crystal; case; method; remark; result
W at the Mo(110)/TiN(111) coincidence interface with Ti-terminated TiN; 1 solute per 0.98 nm², 14:13 surface unit cell match, twist angle 0.8°, TiN strain 0.2% and -2.7%; DFT-r2SCAN; "not checked against measurements; an idealized interface, with no sites tried inside the TiN"; free-surface segregation energy from a substitutional site in bulk Mo (negative if bound) (solute on the TiN fracture surface) 2.84 eV
Ru at the Σ17 (530)/[001] STGB of body-centered cubic Mo; area per solute atom of 0.87 nm²; DFT-r2SCAN; not checked against measurements; free-surface segregation energy from a substitutional site in bulk Mo (negative if bound) (solute left where the cleavage finds it) -0.93 eV